tetragonal HgBeSe<sub>2</sub> (I-42d, no. 122)
functional: strained cells' levels (r2SCAN, without spin-orbit coupling)
deformation potential constant E<sub>1</sub> for electrons: 4.9 eV

Mg5(AsO4)3F (P63/m)
functional: HSE
calculated VBM–CBM gap: 5.6 eV

tetragonal Zn<sub>2</sub>SiSe<sub>4</sub> (I-42m, no. 121)
functional: r²SCAN
formation energy from the elements: -0.7 eV/atom

rhombohedral Gd<sub>3</sub>YO<sub>6</sub> (R-3, no. 148)
functional: r²SCAN
fraction of the positive contribution to thermal expansion canceled by modes with negative Grüneisen parameters at 300 K (r2SCAN): 3 %
mean linear thermal expansion coefficient at 300 K within the full quasi-harmonic approximation (r2SCAN): 6.8 ppm/°C

tetragonal TmMoO<sub>4</sub> (I4<sub>1</sub>/amd, no. 141)
functional: r²SCAN
remark: 4f moments left out
maximum on-site magnetic moment: 0.42 μB
μ<sub>0M</sub>: 0.00 T
ferromagnetic stabilization energy relative to the lowest competing magnetic order: -13 meV per magnetic atom

monoclinic CaMgF<sub>4</sub> (C2/c, no. 15)
functional: BSE on r2SCAN
fluorine K-edge XANES linear dichroic signal: 1.44 Mb
E<sub>CBM</sub> − E<sub>peak</sub> for the first F K-edge XANES peak (BSE): 1.4 eV

tetragonal Zr<sub>4</sub>AgIn<sub>3</sub>(101) (I4/mmm, no. 139)
functional: r²SCAN
specific surface energy: 1.5 J m-2

trigonal Ti<sub>6</sub>O<sub>2</sub>N (P-31m, no. 162)
functional: r²SCAN
relative spread of the superconducting gap over the Fermi surface (r2SCAN, with any SOC correction): 32 %
intrinsic London penetration depth from r²SCAN, with any correction for spin-orbit coupling: 92 nm
ξ<sub>0</sub> (clean limit, r2SCAN + any SOC correction): 29 nm
λ⟨ω²⟩ (r2SCAN, with any SOC correction): 729 meV²
ω<sub>ln</sub>: 27.9 meV

orthorhombic Y<sub>2</sub>TeS<sub>2</sub> (Immm, no. 71)
functional: AMSET without the carriers' screening of phonons (r2SCAN's bands fitted to HSE06's, with spin-orbit coupling)
Fröhlich scattering fraction for holes in the impurity-free crystal at 600 K: 96 %
AMSET peak σS² along the most favorable axis divided by σS² along the least favorable axis at equal p-type doping and 600 K: 13.5
peak thermoelectric power factor (PF) for holes along the most favorable axis calculated with AMSET at 600 K: 10.0 μW/(cm K²)
AMSET-predicted p-type electrical conductivity at a carrier density of 10¹⁹ cm⁻³ and T = 600 K: 13 S/cm
hole mobility at p = 10¹⁹ cm⁻³ and 600 K (AMSET): 8 cm²/Vs

tetragonal Sc<sub>5</sub>SiS<sub>4</sub> (I4/m, no. 87)
functional: linear response in r2SCAN
r2SCAN electron-phonon coupling constant λ including any spin-orbit correction: 0.36

Hg2Ge2AsP3 (C2)
functional: r²SCAN
calculated density: 6.42 g/cm3
ΔE vs. competing phases: 22 meV atom⁻¹
E<sub>coh</sub>: 2.72 eV/atom

Na3PO4 (Pmn21)
functional: r2SCAN+rVV10
formation energy from the elements: -2.4 eV/atom
lab value: Na3PO4 (tetragonal, P-421c): formation enthalpy = -1917 kJ/mol (298 K)

monoclinic InGa<sub>2</sub>Sb<sub>3</sub> (Cc, no. 9)
functional: r2SCAN+rVV10
shear elastic modulus: 30 GPa
Young's modulus E: 75 GPa

open-framework Si (Si24) (Cmcm)
functional: r²SCAN
r2SCAN Boltzmann-transport lattice thermal conductivity κ<sub>l</sub> along the best-conducting direction at 300 K: 92.00 W m-1 K-1

orthorhombic CaPrCrO<sub>4</sub> (Cmc2<sub>1</sub>, no. 36)
functional: r2SCAN+U, for one domain at 0 K
absolute value of the piezoelectric charge constant d<sub>33</sub> along the c axis: 1.7 pC/N

trigonal Ag<sub>2</sub>InGaO<sub>4</sub> (P-3m1, no. 164), carriers: electrons
functional: full matrix elements in PBEsol, on HSE06's bands
electron mobility μ<sub>e</sub> (full matrix elements): 310 cm²/Vs

tetragonal KCd<sub>2</sub>Bi<sub>2</sub> (P4/nmm, no. 129)
functional: Meep, on r2SCAN+rVV10
polarization extinction ratio (PER) of the wire grid at 193 nm: 5.8 dB
pass-axis transmittance of the wire grid at 193 nm: 25 %

alpha-strontium metatantalate
functional: DD-r2SCANH with spin-orbit coupling
calculated VBM–CBM gap: 5.7 eV
lab value: band gap = 4.4 eV (orthorhombic)

tetragonal Cs<sub>4</sub>NbO<sub>4</sub>(130) (I-4, no. 82)
functional: r2SCAN+rVV10
work function: 1.8 eV

orthorhombic Rb<sub>2</sub>Zn<sub>3</sub>SiP<sub>4</sub> (C222, no. 21)
functional: r2SCAN+rVV10
bulk modulus K: 40 GPa

full-Heusler Fe<sub>2</sub>TiSi
functional: Boltzmann equation in r2SCAN
r2SCAN BTE coherent share of κ<sub>lat</sub> at 300 K: 0.28 %
anisotropy factor κ<sub>lat</sub>(max)/κ<sub>lat</sub>(min) at T = 300 K from the BTE with the r2SCAN meta-GGA: 1.00
lattice thermal conductivity along the least conductive direction at 300 K (BTE, r2SCAN): 78.58 W m-1 K-1
r2SCAN BTE mode-averaged phonon linewidth normalized by frequency at 300 K: 0.14 %
orientationally averaged κ<sub>lat</sub> at 300 K from r2SCAN: 78.6 W m-1 K-1

KLiP2O6 (C2/c)
functional: r²SCAN
highest zone-centre vibrational wavenumber excluding the longitudinal-optical (LO) shift: 1330 cm^-1
phonon frequency ω of the strongest Raman-active mode with 700 < ω < 1400 cm⁻¹: 1170 cm^-1
absolute Raman efficiency of the dominant line in the 700–1400 cm⁻¹ window: 28.2 10⁻⁹ per cm and steradian
area of the dominant Raman band in the 700–1400 cm⁻¹ window normalised to the whole-spectrum area: 24 %
combined scattering efficiency of all Raman peaks from 700 to 1400 cm⁻¹ (longitudinal optical phonons omitted): 49.8 10⁻⁹ per cm and steradian

tetragonal Sc<sub>5</sub>Se<sub>4</sub>S(001) (I4/m, no. 87)
functional: GGA-PBEsol
specific surface energy: 0.5 J m-2

tetragonal Cu<sub>2</sub>InBSe<sub>4</sub> (I-42m, no. 121)
functional: r2SCANh
calculated VBM–CBM gap: 0.8 eV

tetragonal Mo<sub>3</sub>Si<sub>4</sub>(112) (I4/mmm, no. 139)
functional: r²SCAN
work function: 4.2 eV

tetragonal Mg<sub>2</sub>HgCdSe<sub>4</sub> (I-42m, no. 121), temperature: 300, grain: 20, mass of: Hg, mass: 112.4
functional: Boltzmann equation in r2SCAN+rVV10, with Hg's mass set to 112.4
κ<sub>l</sub>,avg (300 K, BTE, r2SCAN, mass of one element modified): 2.51 W m-1 K-1
phonon thermal conductivity κ<sub>ph</sub> in the highest-κ direction at 300 K, from the Boltzmann equation with r2SCAN and a modified mass for one element: 2.82 W m-1 K-1
lowest directional κ<sub>L</sub> at 300 K (r2SCAN, phonon BTE, mass of one element altered): 1.88 W m-1 K-1
lattice thermal conductivity anisotropy κ<sub>max</sub>/κ<sub>min</sub> at 300 K with one element's mass changed (BTE, r2SCAN): 1.50
isotopically pure average lattice thermal conductivity at 300 K (r2SCAN, BTE, one element's mass changed): 2.55 W m-1 K-1
mean relative phonon linewidth at 300 K (BTE, r2SCAN, one element's mass changed): 2.35 %

tetragonal Ga<sub>4</sub>SnSb<sub>2</sub>Se (I-42m, no. 121)
functional: r2SCAN+rVV10
volume per atom: 27 A^3/atom

orthorhombic Ga<sub>3</sub>SiCN<sub>3</sub> (Pmn2<sub>1</sub>, no. 31)
functional: an optimally tuned hybrid (PBE-based)
tuned short-range exact-exchange mixing parameter: 24.6 %
Wannier function spread (tuning orbital): 2.26 Å²

Zr4C3O (Cmmm)
functional: linear response in r2SCAN
electron-phonon coupling parameter λ<sub>el</sub>-ph: 0.40

Sc4As3S (Cmmm)
functional: isotropic Eliashberg theory in r2SCAN
T<sub>c</sub> (isotropic Migdal–Eliashberg): 0.0 K

rhombohedral Cs<sub>4</sub>KLiGa<sub>2</sub>F<sub>12</sub> (R-3m, no. 166)
functional: HSE
calculated VBM–CBM gap: 8.7 eV

Na2GeS3 (P-1)
functional: a photodiode's simulation (drift-diffusion, with HSE06's gap and AMSET on r2SCAN's bands)
bandwidth-efficiency product: 0.00 GHz
quantum efficiency under 355 nm illumination: 0.00 %